Simulation summary

[r2SCAN] CaAl₂O₄ (P6₃, no. 173): modulus of rigidity (G) = 46 GPa, elastic modulus (E) = 117 GPa
[r2SCAN] Ti₂Mn₃Ge (P6₃/mmc, no. 194): modulus of rigidity (G) = 92 GPa, elastic modulus (E) = 209 GPa
[r2SCAN] Al₂Ge₂O₇ (C2/c, no. 15): modulus of rigidity (G) = 67 GPa, elastic modulus (E) = 171 GPa
[r2SCAN] Mn3Co2RuAs3 (Amm2): modulus of rigidity (G) = 57 GPa, elastic modulus (E) = 149 GPa
[r2SCAN+U] IrVO5 (C2/c): modulus of rigidity (G) = 47 GPa, elastic modulus (E) = 114 GPa
[r2SCAN] YSb₃Te₆ (P2₁/m, no. 11): modulus of rigidity (G) = 10 GPa, elastic modulus (E) = 26 GPa
[r2SCAN+rVV10] Cs₅AsS₄F₂ (Amm2, no. 38): modulus of rigidity (G) = 4 GPa, elastic modulus (E) = 11 GPa
[r2SCAN+U] Rb₂MnO₄ (Pnma, no. 62): modulus of rigidity (G) = 15 GPa, elastic modulus (E) = 38 GPa
[r2SCAN] AuPO4 (C2/c): modulus of rigidity (G) = 19 GPa, elastic modulus (E) = 47 GPa
[r2SCAN] SrCoGe3 (I4mm): modulus of rigidity (G) = 45 GPa, elastic modulus (E) = 116 GPa
[r2SCAN] TiCuGe (Pnma, no. 62): modulus of rigidity (G) = 65 GPa, elastic modulus (E) = 170 GPa
[r2SCAN] Ti4TaC4 (C2/m): modulus of rigidity (G) = 165 GPa, elastic modulus (E) = 398 GPa
[r2SCAN+rVV10] Hg₃In₂S₆ (R3, no. 146): modulus of rigidity (G) = 13 GPa, elastic modulus (E) = 35 GPa
[r2SCAN] rock-salt YN (Fm-3m): modulus of rigidity (G) = 129 GPa, elastic modulus (E) = 308 GPa
[r2SCAN] Y₄Al₂O (I4/mmm, no. 139): modulus of rigidity (G) = 41 GPa, elastic modulus (E) = 104 GPa
[r2SCAN+rVV10] AgAlSnSe₄ (I4̄, no. 82): modulus of rigidity (G) = 16 GPa, elastic modulus (E) = 41 GPa